DFT results

formula & system & functional & remark & result \\
\hline
near-interface N vacancy complexed with 2 F atoms for SiO2 on the polar faces of GaN & 1.3 Å deep in GaN, interface 1, Ga-face (0001) GaN/SiO2 & r²SCAN & one site in one model; the defect moves or rebonds away from this site; includes a wider rearrangement of the stack; a lower state of another sort isn't counted; its rebonding leaves an atom further out short of a bond; not checked against measurements & binding energy w.r.t. 2 gas-phase F atoms (positive when bound), Fermi level at the valence band edge of GaN 6.98 eV; energy released on binding 2 free F atoms, E_F at mid-gap of GaN 9.35 eV \\
V_As–2F complex near the Al2O3/As-terminated GaAs(001) interface & d = 0.7 Å into GaAs, interface 1: upper As-term. GaAs(001)/Al2O3 & HSE & one site in one model; the defect moves or rebonds away from this site; includes a wider rearrangement of the stack; not checked against measurements & binding energy against dissociation into 2 free F atoms (positive = bound), with charge +1 conserved 12.76 eV; binding energy against dissociation into 2 free F atoms (positive = bound), with charge 0 conserved 11.55 eV; binding energy w.r.t. 2 gas-phase F atoms (positive when bound), Fermi level at the valence band edge of GaAs 12.75 eV \\
(V_O + 2F) defect near the interface of HfSiO4 with the Si(001) substrate & in amorphous HfSiO4, 0.4 Å from interface 1, where the upper (001) face of Si meets HfSiO4 & HISS & one site in one model; not checked against measurements & binding energy against dissociation into 2 free F atoms (positive = bound), with charge 0 conserved 10.42 eV; energy to remove 2 F atoms to the free-atom limit, Fermi level at the Si midgap 10.42 eV; E_b(2 F), free-atom reference, positive if bound, E_F at E_C(Si) 10.42 eV \\
vacant O site with 2 additional F near the a-HfO2/a-SiO2 interface (model #2) & distance from interface 1 into the amorphous HfO2: 0.3 Å & HSE & one site in one model; not checked against measurements & binding energy against dissociation into 2 free F atoms (positive = bound), with charge 0 conserved 10.93 eV; binding energy of 2 F relative to free atoms (positive = bound), with the Fermi level at the conduction band minimum of amorphous HfO2 10.93 eV \\
(V_O + 2F) defect near the interface of GeO2 with the Ge(001) substrate & distance from interface 1 into the amorphous GeO2: 0.4 Å & r²SCAN & one site in one model; not checked against measurements & binding energy against dissociation into 2 free F atoms (positive = bound), with charge 0 conserved 9.04 eV; binding energy vs. 2 free F atoms (bound if > 0), Fermi energy at the valence-band maximum of Ge 9.04 eV; energy to remove 2 F atoms to the free-atom limit, Fermi level at the Ge midgap 9.04 eV; E_b(2 F), free-atom reference, positive if bound, E_F at E_C(Ge) 9.04 eV \\
V_N–2F complex near the Al2O3/Al0.25Ga0.75N(0001) interface & 1.5 Å deep in Al0.25Ga0.75N, interface 1, Ga-face (0001) Al0.25Ga0.75N/Al2O3 & r²SCAN & one site in one model; the defect moves or rebonds away from this site; includes a wider rearrangement of the stack; not checked against measurements & binding energy against dissociation into 2 free F atoms (positive = bound), with charge +1 conserved 8.87 eV; energy released on binding 2 free F atoms, E_F at mid-gap of Al0.25Ga0.75N 8.87 eV \\